{"compound": "thermal ALD of TiSi2 on Si-terminated C54-TiSi2(111) from TiCpCl3, then SiHCl3, then H2", "system": "doses: 10 Pa for 2 s then 100 Pa for 10 s then 100 Pa for 10 s, with 5 s purges", "method": "a mean-field microkinetic model on rev-vdW-DF2 (worse than guessing on published processes)", "remark": "this model missed its lab check; the model has no sink for the precursor's carbon, so any that stays limits growth; saturation is unsure, as dense layers rebuild the surface; no growth of TiSi2, with solid SiC favoured; that may be false, as this functional puts deposition too far uphill", "net per-cycle Si growth at 200 °C [atoms/nm²]": 0.00, "net per-cycle Ti growth at 200 °C [atoms/nm²]": 0.00}
{"compound": "AlH(CH3)* dissociation into AlH* and CH3* on the Al/Sc-terminated Al3Sc(111) surface", "method": "r²SCAN+rVV10//rev-vdW-DF2", "remark": "this method puts whole depositions too far uphill", "surface reaction energy ΔE, each adsorbate in its own cell [eV]": 0.40}
{"compound": "OH-terminated α-quartz SiO2(0001) with 9.7 geminal OH groups per nm²", "system": "ordered monolayer of the silanetriol C12H25F3O3Si (O-H* + R-Si(OH)3 → O-Si(OH)2R* + H2O, R = 12,12,12-trifluorododecyl), molecular coverage 4.87 nm⁻², 1 per periodic cell", "method": "optB88-vdW on rev-vdW-DF2 geometries", "remark": "not checked against measurements; the silanes aren't cross-linked; includes a rearrangement of the surface", "reaction energy per molecule relative to the uncoated surface and gas-phase molecules (negative = favorable) [eV]": -1.92}
{"compound": "gas-phase ion-pair formation e⁻ + Ni(CO)(CNMe) → Ni(CO)⁺ + CNMe⁻ (as loosely held pieces) + e⁻", "system": "CNMe: methyl isocyanide", "method": "r²SCAN-D4//ωB97X-D3(BJ)", "remark": "not checked against measurements; the double hybrid and the other functionals disagree", "thermochemical onset at 0 K [eV]": 10.49}
{"compound": "CH3NCNCH3 adsorbed on Si-terminated CoSi2(111) precovered with 16.1 Si per nm²", "system": "1.12 nm² cell", "method": "r²SCAN+rVV10//rev-vdW-DF2", "remark": "the same calculation in rev-vdW-DF2 missed its lab check on clean surfaces", "adsorption energy (negative values indicate binding) [eV]": -1.86, "change in E_ads with respect to the pristine surface (positive = less strongly bound) [eV]": 0.96}
{"compound": "IrAl", "space_group": "Pm-3m, #221", "system": "suspended (100)-oriented film, 1.95 nm in thickness,, 13 atomic layers, Al-terminated on both sides, T = 300 K, transport along [010], projected onto atomic spheres", "method": "DFT (r2SCAN)", "remark": "the relaxation wasn't fully converged; magnetic here, unlike the bulk, perhaps spuriously", "fraction of the ballistic conductance carried by layer 1 from the top (Al) [%]": 5.3, "fraction of the ballistic conductance carried by layer 2 from the top (Ir) [%]": 16.5, "fraction of the ballistic conductance carried by layer 3 from the top (Al) [%]": 0.7, "fraction of the ballistic conductance carried by layer 4 from the top (Ir) [%]": 13.0, "fraction of the ballistic conductance carried by layer 5 from the top (Al) [%]": 0.6, "fraction of the ballistic conductance carried by layer 6 from the top (Ir) [%]": 13.6}
{"compound": "formation of B(CH2)(CH3)2 and H2 from B(CH3)3 and a free H atom via gas-phase abstraction", "method": "ωB97M-V//ωB97X-D3(BJ)", "remark": "this method missed its lab check on activation energies", "ΔH‡(298 K) relative to separated reactants on the doublet surface [kJ/mol]": 24.1}
{"compound": "COS/a-HfO2 with 6.7 surface OH groups per nm²", "system": "undissociated, 0.84 molecules/nm²", "method": "HSE06-D3//r²SCAN+rVV10", "remark": "not checked against measurements; one small patch, and a learned potential made the glass", "E_ads (negative for stable adsorption) [eV]": -0.61}
{"compound": "CHCHCHCCCHO* fragmentation step giving CHCCCHO* + C2H2* on an Mo(110) slab", "method": "harmonic transition-state theory on RPBE//rev-vdW-DF2", "log10 k_fwd (s⁻¹) at 200 °C": 8.4, "log10 k_fwd (s⁻¹) at 300 °C": 9.2, "log10 k_fwd (s⁻¹) at 400 °C": 9.8, "300 °C reverse rate constant per site at unit coverages, log10(k/s⁻¹)": 0.0}
{"compound": "diamond-cubic Ge", "space_group": "Fd-3m", "system": "vacancy of Ge, at the measured lattice, charge -1, spin 1/2, about Cs symmetry, nucleus: Ge with 4 Ge at 2.46 to 2.53 Å, 5.75 Å from the atom with the most spin", "method": "hybrid DFT (HSE06)", "remark": "probably depends on the cell's size; sensitive to the k-mesh", "atomic spin population (Voronoi partitioning) [electrons]": 0.036, "atomic s spin population ρ_s (PAW sphere) [electrons]": 0.005, "site-projected net spin of p character (PAW sphere) [electrons]": 0.018}
{"compound": "gas-phase reaction InH2(SMe) → InH + MeSH", "method": "ωB97M-V//PBE0-D3(BJ)", "remark": "not checked against measurements", "enthalpy of activation, ΔH‡, at T = 298 K for one step [kJ/mol]": 195.5, "Gibbs activation energy of the one-step reaction at 298 K and 1 bar [kJ/mol]": 196, "Gibbs activation energy of the one-step reaction at 500 K and 1 bar [kJ/mol]": 196, "Gibbs activation energy of the one-step reaction at 700 K and 1 bar [kJ/mol]": 197}
{"compound": "the product complex of the gas-phase silylation WOF4 + SiH4 → WO(SiH3)F3 + HF", "system": "singlet", "method": "r²SCAN-D4//ωB97X-D3(BJ)", "remark": "not checked against measurements", "ΔH_298 with respect to the isolated reactants [kJ/mol]": 111.8}
{"compound": "gallium zinc oxide (amorphous, 5 Ga per 1 Zn)", "system": "O atom (bonded to 3 Ga; 3.03 Å from the defect) at interstitial H (charge -1; as a hydroxyl; nearest metals Ga at 2.6 Å, Zn at 2.7 Å, Ga at 3.1 Å, Ga at 3.2 Å and Ga at 3.3 Å)", "method": "DFT (r2SCAN)", "remark": "such values missed their lab check; a learned potential made the glass; metals trap two of the electrons, and in HSE06 such forms are almost never as stable as charge +1; includes a lasting rearrangement of the glass", "electric quadrupole coupling constant C_Q of the O-17 nucleus [MHz]": 4.38, "η_Q": 0.49}
{"compound": "clean Co(0001) surface", "system": "reaction BuSH → SBu* + H* (by S-H scission; BuSH = butanethiol), 0.84 nm² supercell, gas pressure 10 Pa", "method": "transition-state theory on rev-vdW-DF2//r²SCAN+rVV10", "remark": "this method missed its lab check on sticking probabilities", "log10(net TOF / s⁻¹) at 150 °C, without competing reactions": 4.4, "log10(net TOF / s⁻¹) at 250 °C, without competing reactions": 4.4, "log10(net TOF / s⁻¹) at 350 °C, without competing reactions": 4.3, "log10(net TOF / s⁻¹) at 450 °C, without competing reactions": 4.3}
{"compound": "neutral complex [Zn(H2PO4)2(H2O)3] in water", "system": "trigonal bipyramidal, singlet, ligand bound by 2 phosphoryl O, protonated at phosphoryl O ×4; ligand, in any protonation state: phosphate", "method": "ωB97M-V/SMD//B3LYP-D4 with no outer waters", "IAO net charge q(Zn) [e]": 1.57, "mean IAO partial charge per coordinated H2PO4 [e]": -0.86, "mean IAO fragment charge per aquo ligand [e]": 0.05, "most positive IAO partial charge among the hydrogen atoms [e]": 0.441}
{"compound": "beta-silicon nitride", "space_group": "P63/m, #176", "system": "As dopant on a N site, N site in a shell of 3 Si, mean radius 1.74 Å, charge states 0 and -1 with net moments of 0 μB and 1 μB respectively", "method": "DD-r²SCAN", "remark": "one charge is never the lowest (negative U); such values missed their lab check", "vertical photoionisation energy for electron release from charge state -1 [eV]": 3.17, "E_em^vert (h⁺ capture, initial q = -1) [eV]": 3.78}
{"compound": "amorphous Al2O3 with 7.2 OH per nm²", "system": "reaction O-H* + MoCl5 → O-MoCl4* + HCl at a full inhibitor layer of butanoic acid (bound by nPrCOOH + OH* → C4H7O2* + H2O; 4.5 per nm²), less one molecule per cell,, 1.11 nm² cell, gas at 10 Pa", "method": "transition-state theory on HSE06-D3(BJ)//r²SCAN+rVV10", "remark": "not checked against measurements; a surface atom is drawn up, over an unknown barrier; an unconfirmed saddle; one patch of a glass that a learned potential made; the reference layer relaxed to a lower form; the separated products may be too high; the slab has a lower form; with estimated vibrations", "log10(net TOF / s⁻¹) at 250 °C, without competing reactions": -5.2, "log10(net TOF / s⁻¹) at 400 °C, without competing reactions": -3.2, "log10(net TOF / s⁻¹) at 550 °C, without competing reactions": -2.6}
{"compound": "3C-SiC", "space_group": "F-43m", "system": "Ca on C's site, charge +3, 1 unpaired electron, Ca relaxed off the site, no free-carrier scattering, 1e20 defects/cm³", "method": "PBEsol (partly with r²SCAN force constants) + T-matrix and Boltzmann transport", "remark": "the same calculation in r2SCAN missed its lab check on dopants that give free carriers; the defect's scattering is probably a little low; leaves out scattering by the defect's spin or reorientation; may not be converged in the phonon mesh; from a small supercell, whose images affect the defect strongly", "lattice thermal conductivity (LTC) at T = 200 K [W/m-K]": 219, "lattice thermal conductivity (LTC) at T = 400 K [W/m-K]": 128, "lattice thermal conductivity (LTC) at T = 600 K [W/m-K]": 94.4}
{"compound": "the aqueous oxidation of the Si-Si bond of Si(GeH3)(SiH3)(OH)-SiH3 (a cluster model of SiGe) by H2O2", "system": "3 further explicit waters, etchant at 1 mol/L, multistep oxidation", "method": "ωB97M-V/C-PCM//B3LYP-D4", "remark": "this method missed its lab check", "ΔG‡ at 25 °C (maximum rise in G from the reactants or any prior minimum) [kJ/mol]": 113.5, "log10 of the pseudo-first-order Eyring rate constant per bond in s⁻¹ at 25 °C and 1 mol/L etchant": -7.1}
{"compound": "LaPd", "space_group": "Cmcm", "system": "r2SCAN structure, axes a < c < b", "method": "r²SCAN + SOC + Boltzmann transport with a constant relaxation time", "remark": "the same calculation in r2SCAN missed its lab check on Hall coefficients for a constant mean free path", "low-field ordinary Hall constant at 295 K for a field applied along the a direction (positive if hole-like) [×10⁻¹⁰ m³/C]": -1.42, "ordinary Hall coefficient R_0 at 295 K in a weak field parallel to b (negative for electron-like carriers) [×10⁻¹⁰ m³/C]": 0.505, "low-field ordinary Hall coefficient R_H at 295 K for B ∥ c [×10⁻¹⁰ m³/C]": -0.542, "295 K ordinary Hall coeff. (low field, avg. over directions, − for electrons, + for holes) [×10⁻¹⁰ m³/C]": -0.484}
{"compound": "Na adatom on freestanding 1H-MoS2 (monolayer) with a triple S-column vacancy around one ring", "method": "RPBE on r²SCAN+rVV10 geometries", "remark": "not checked against measurements", "cross-layer diffusion barrier starting at the landing site [eV]": 4.66}
{"compound": "gas-phase reaction Zn(N(CH3)2)(C2H5) → ZnH(N(CH3)2) + C2H4", "method": "optB88-vdW//PBE0-D3(BJ)", "remark": "the same calculation in ωB97M-V missed its lab check on main-group barriers", "ΔH‡ at 298 K for one step [kJ/mol]": 190.5}
{"compound": "monoclinic (P21/c) Hf0.25Zr0.75O2 with uncompensated vacancies on 4.69% of the O sites", "system": "stress-free, one quasi-random Zr24Hf8O61 cell", "method": "r²SCAN+rVV10", "remark": "not checked against measurements", "Hill-averaged bulk modulus [GPa]": 157, "G_H [GPa]": 91}
{"compound": "a single Sn adatom on graphene", "method": "DFT (PBEsol)", "remark": "the same calculation in r2SCAN+rVV10 missed its lab check on barriers", "hopping barrier along the easiest diffusion direction [eV]": 0.006}